r2SCAN gives AgBiTe2 [R3m] a magnetization M of 0.0 μ_B/atom.

r2SCAN predicts that Ba3LaInP4 [P-43n] (temperature: 300) has a lattice thermal conductivity along the most conductive direction at 300 K (BTE, r2SCAN) of 0.59 W/(m K), a direction-averaged phonon thermal conductivity of the isotopically pure crystal at 300 K from the Boltzmann transport equation with r2SCAN of 0.59 W/(m K), a proportion of heat-carrying phonon scattering due to four-phonon interactions in an r2SCAN BTE calculation at 300 K of 10.6 %, a phonon mean-free-path at a normalised accumulated thermal conductivity of 0.5 at 300 K (Peierls–Boltzmann equation, r²SCAN) of 22.5 nm, a lattice thermal conductivity along the a axis at 300 K from the Boltzmann transport equation with r2SCAN of 0.59 W/(m K) and a r2SCAN lattice thermal conductivity κL in the b direction at 300 K from the phonon Boltzmann equation of 0.59 W/(m K).

r2SCAN gives V2Cr2SiB6 [Cmmm] a logarithmic average phonon frequency ω_log of 43.4 meV and a r2SCAN-calculated λ × mean-squared phonon energy of 684 meV².

r2SCAN+rVV10 gives the LiGeN(01-12) surface [R3m] (remark: may be polar) a γ_surf of 1.1 J/m2.

r2SCAN gives the (111) surface of ScTiRuRh [F-43m] a γ_surf of 2.4 J/m2.

r2SCAN+rVV10 predicts that AgBi5Te2 (silver bismuth telluride) [R3m] has a density of 8.53 g/cm³, a signed distance to the hull of all other phases (positive above) of 50 meV atom⁻¹ and a cohesive energy per atom of 2.68 eV per atom.

r2SCAN+rVV10 gives TlAlSe3 (thallium aluminum selenide) [Cc] an average volume per atom of 28 Å³ per atom.

r2SCAN predicts that MgGeTeO6 [P4_2nm] (temperature: 300) has a lattice thermal conductivity along the most conductive direction at 300 K (BTE, r2SCAN) of 26.99 W/(m K), a direction-averaged phonon thermal conductivity of the isotopically pure crystal at 300 K from the Boltzmann transport equation with r2SCAN of 24.80 W/(m K), a proportion of heat-carrying phonon scattering due to four-phonon interactions in an r2SCAN BTE calculation at 300 K of 2.3 %, a phonon mean-free-path at a normalised accumulated thermal conductivity of 0.5 at 300 K (Peierls–Boltzmann equation, r²SCAN) of 96.0 nm, a lattice thermal conductivity along the a axis at 300 K from the Boltzmann transport equation with r2SCAN of 22.52 W/(m K) and a r2SCAN lattice thermal conductivity κL in the b direction at 300 K from the phonon Boltzmann equation of 22.52 W/(m K).

r2SCAN predicts that Ta2ReIr3Zn2 intermetallic [Pn-3m] (no spin) has a density of 17.47 g/cm³, a cohesive energy per atom of 6.38 eV per atom and a total density of states (TDOS) at EF of 0.218 per eV per atom.

r2SCAN gives the CsKLiBiO3(20-1) surface [P2_1/m] a γ_surf of 0.2 J/m2.

r2SCAN+rVV10 gives Na4SnP6O18 [P1] a ΔEf of -2.3 eV per atom.

r2SCAN+U gives AlMoO3 (aluminum molybdenum oxide) [P2_1/m] a ΔEf of -2.6 eV per atom.